Simulation summary

At the LDA level, cubic CoMn (Pm-3m, no. 221) (+3% biaxial strain in the (111) plane, other dimensions held) shows a density of states within about 0.2 eV of the Fermi level of 1.025 states/eV per atom, a mean Fermi velocity of 2.687 10⁵ m/s, a spin polarisation near the Fermi level of 80.05 %, a largest spin moment on one atom of 2.628 μB, an energy relative to the unstrained cell of 33.05 meV/atom and a mean in-plane stress, positive in tension of 15.23 GPa. At the GGA-PBE level, trigonal Ni5Fe (P-3m1, no. 164) (at 6 GPa) (remark: doubtful) shows a density of states within about 0.2 eV of the Fermi level of 1.344 states/eV per atom, a spin polarisation near the Fermi level of -73.26 % and a largest spin moment on one atom of 2.498 μB.